When orthorhombic OsSi$_2$ [Cmce, #64] is calculated with r2SCAN, the bulk modulus is 221 GPa.
We ran r2SCAN on PrGa2Al2 [I4/mmm] and found that its bulk modulus is 81 GPa.
When tetragonal LaAg$_2$Si$_2$ [I4/mmm, #139] is calculated with r2SCAN, the bulk modulus is 97 GPa.
When orthorhombic Bi$_2$TiO$_5$ [Cmc2$_1$, #36] is calculated with r²SCAN+rVV10, the bulk modulus is 54 GPa.
We ran r²SCAN+rVV10 on tetragonal K$_5$CuO$_2$S [P4/mmm, #123] and found that its bulk modulus is 30 GPa.
We ran r²SCAN+rVV10 on La3Pd5Si [Imma] and found that its bulk modulus is 97 GPa.
When cubic Y$_3$Ga [Pm$\bar{3}$m, #221] is calculated with r2SCAN, the bulk modulus is 49 GPa.
We ran r²SCAN+rVV10 on tetragonal ScB$_4$ [P4/mbm, #127] and found that its bulk modulus is 185 GPa.
We ran r2SCAN on orthorhombic Ba$_3$PtGa$_2$ [Pnma, #62] and found that its bulk modulus is 21 GPa.
We ran r2SCAN on A-site-ordered spinel CuGaCr$_4$S$_8$ and found that its bulk modulus is 97 GPa.
We ran PBEsol on Sc2ZnN [Cmcm] and found that its bulk modulus is 115 GPa.
When monoclinic Fe$_3$PdSb$_8$ [P2/m, #10] is calculated with r2SCAN, the bulk modulus is 84 GPa.
When hexagonal TbRhSn [P$\bar{6}$2m, #189] is calculated with r2SCAN, the bulk modulus is 117 GPa.
When tetragonal Na$_2$Mg$_5$InSn$_2$ [I4/mmm, #139] is calculated with r2SCAN, the bulk modulus is 30 GPa.
We ran r²SCAN+rVV10 on orthorhombic Cu$_2$GeTe$_3$ [Imm2, #44] and found that its bulk modulus is 59 GPa.
We ran PBEsol on Sc4Mg3Cu [P4/mmm] and found that its bulk modulus is 56 GPa.
When ZrNb3C4 [R-3m] is calculated with PBEsol, the bulk modulus is 299 GPa.
We ran PBEsol on rhombohedral Zn$_8$Ga$_{15}$ZrO$_{32}$ [R$\bar{3}$m, #166] and found that its bulk modulus is 179 GPa.
When monoclinic Sr$_5$Ga$_6$O$_{14}$ [P2$_1$/c, #14] is calculated with r2SCAN, the bulk modulus is 97 GPa.
When Rb2MoAs2O9 [P-1] is calculated with r²SCAN+rVV10, the bulk modulus is 34 GPa.
When rhombohedral Hf$_4$NbC$_5$ [R$\bar{3}$m, #166] is calculated with r2SCAN, the bulk modulus is 259 GPa.
We ran r2SCAN on tetragonal RbAg$_5$Se$_3$ [P4/nbm, #125] and found that its bulk modulus is 39 GPa.
When orthorhombic ZrTi$_3$N$_4$ [Cmmm, #65] is calculated with PBEsol, the bulk modulus is 288 GPa.
We ran r²SCAN+U on monoclinic CaV$_2$O$_4$ [P2$_1$/c, #14] and found that its bulk modulus is 183 GPa.